Simulation summary

Nb5N6 in P63/mcm; DFT-r2SCAN; total magnetic moment per atom 0.0 μB/atom
Be2AlSbTe2 in No. 9; G0W0 with spin-orbit coupling; calculated energy gap 2.3 eV
Be31ZnC16 (beryllium zinc carbide) in No. 217; DFT-r2SCAN; shear modulus G 223 GPa; E 491 GPa
LaYS3 in Ibca; DFT-HSE06; total magnetic moment per atom 0.0 μB/atom
NdCo2Al intermetallic in No. 12, (001) surface plane; RPBE; ΔE_H (RPBE) -0.51 eV; ΔE_N (RPBE) -1.01 eV; DFT-RPBE ΔΔE_ads(H − N) 0.50 eV
vacancy-ordered double perovskite Cs2TeI6; DFT-r2SCAN; shear modulus G 6 GPa; E 14 GPa
YNiO3 (yttrium nickel oxide) in No. 62; DFT-r2SCAN; enthalpy of formation -2.5 eV atom⁻¹
LiPa2TaO8 (lithium protactinium tantalum oxide) in No. 111; DFT-r2SCAN; ρ_calc 8.89 g cm⁻³; energy relative to competing phases 61 meV/atom; cohesive energy of the solid 7.17 eV atom⁻¹
Sr2MnGe3(PO4)6 in No. 2, compare: mixture; RPBE; volume calculated with the RPBE functional 13.27 Å³ per atom; ΔEf (RPBE) -1.999 eV atom⁻¹; largest magnetic moment on any atom in GGA-RPBE 4.14 μ_B
KTb2I7 (potassium terbium iodide) in No. 12, (11-1) surface plane, against: Si; HSE06, as a correction to r2SCAN+rVV10 (remark: about 0.8 eV less on a face of like energy; 4f levels left out); HSE06 ionization potential 6.12 eV; electron affinity χ calculated with HSE06 3.23 eV
BeZnPo2 in I-42d; DD-r2SCANH with spin-orbit coupling; smallest vertical gap relative to the band gap Eg, both from DD-r2SCANH 0.00 eV
Ca3Ag8PdV16O48 in P4; r2SCANh; total magnetic moment per atom 0.0 μB/atom
Y3In2Al3O12 in Ia-3d; DFT-r2SCAN; V/N 12 Å³ per atom
SrTi2N3 (strontium titanium nitride) in No. 71, (010) surface plane; DFT-PBEsol; surface formation energy 1.2 J m-2
Ta2Mo2O11 (tantalum molybdenum oxide) in No. 12; r2SCAN+rVV10; total magnetic moment per atom 0.0 μB/atom
In3RhS6 (indium rhodium sulfide) in No. 43; rev-vdW-DF2; ρ_calc 4.90 g cm⁻³; energy relative to competing phases 62 meV/atom